First-principles data

Compound	System	Theory	Closest Co-Ru approach [Å]	net Bader charge of the Co solute atom [e]	Normal expansion relative to the clean grain boundary [Å]
Co dopant at a twin boundary on the (21-31) plane of hcp ruthenium	substitutional (Ru replaced), solute loading 1.07 atoms per nm²	DFT (r2SCAN)	2.32	0.16	-0.03